compound  symmetry  case  method  atomic volume [Å^3/atom]
SnSSe  No. 186  biaxial ε∥ = -0.8%, (0001) plane  LDA  23
Cd₂AsCl  No. 156  biaxial ε∥ = -1%, (0001) plane  optB86b-vdW  29